Simulation summary

At the r2SCAN level, orthorhombic Sc3RuIr2Ge3 (space group Amm2) shows a mean imaginary part of the interband dielectric function from 800 to 2500 nm of 16. According to r2SCAN, ScTiB3 (space group Cmcm) has a mean imaginary part of the interband dielectric function from 800 to 2500 nm of 18. At the r2SCAN level, monoclinic CaAu11Si (space group C2/m) shows a mean imaginary part of the interband dielectric function from 800 to 2500 nm of 48. At the r2SCAN level, orthorhombic Cr3Rh3Ir2 (space group Immm) shows a mean imaginary part of the interband dielectric function from 800 to 2500 nm of 74.